Calculations on YGa₂AlN₄ [Pm, No. 6] (+1.6% axial strain in the [100] direction) with PBEsol yield a cell volume per atom of 13 Å³ per atom.

With SevenNet-0 (machine-learned potential), we obtain for Cs₂Pb₂Br₃I₃ [Cmmm, No. 65] (under biaxial strain of +0.75% in the (010) plane) a cell volume per atom of 49 Å³ per atom.

Calculations on MgZnO₂ [R3̄m, No. 166] with PBE+D3 yield a cell volume per atom of 10 Å³ per atom.

With MACE-MPA-0 (machine-learned potential), we obtain for Mn₅NiSnGe [Amm2, No. 38] (-0.5% axial strain in the [001] direction) a cell volume per atom of 13 Å³ per atom.

With PET-OMat-S (machine-learned potential), we obtain for Cr4C3N [Pm-3m] (remark: not the ground state) a cell volume per atom of 9 Å³ per atom.

Calculations on MgCdS₂ [P3m1, No. 156] with BLYP yield a cell volume per atom of 26 Å³ per atom.

Calculations on CoNiSi₄ [C2/m, No. 12] with SevenNet-l3i5 (machine-learned potential) yield a cell volume per atom of 13 Å³ per atom.

Calculations on Fe₂Co₂Ni [R3m, No. 160] with EAM (force field) yield a cell volume per atom of 11 Å³ per atom.

Calculations on scandium orthotantalate [Cmc2₁, No. 36] (P = 6 GPa) with PBEsol yield a cell volume per atom of 12 Å³ per atom.

With PET-OMAD-S (machine-learned potential), we obtain for SiGe [P3̄m1, No. 164] (under biaxial strain of +4.5% in the (0001) plane) a cell volume per atom of 23 Å³ per atom.

Calculations on Ga6AlP2As5 [R3m] (-1% uniaxial strain along [0001]) with PBEsol yield a cell volume per atom of 22 Å³ per atom.

With PET-MAD-S 1.6+D3(BJ) (machine-learned potential), we obtain for Sr₂SCl₂ [Ibam, No. 72] a cell volume per atom of 32 Å³ per atom.

Calculations on Fe₄S₃Te [P4mm, No. 99] (under biaxial strain of +1% in the (001) plane) with PBE+D3(BJ) yield a cell volume per atom of 17 Å³ per atom.

With PBEsol, we obtain for NbSiC₂ [P3m1, No. 156] a cell volume per atom of 12 Å³ per atom.

Calculations on ZrTiNbN₃ [Imm2, No. 44] (-0.75% axial strain in the [100] direction) with PET-OMAD-S (machine-learned potential) yield a cell volume per atom of 11 Å³ per atom.

Calculations on L11 PtCu [R3̄m, No. 166] (+2% axial strain in the [0001] direction) with PBEsol yield a cell volume per atom of 14 Å³ per atom.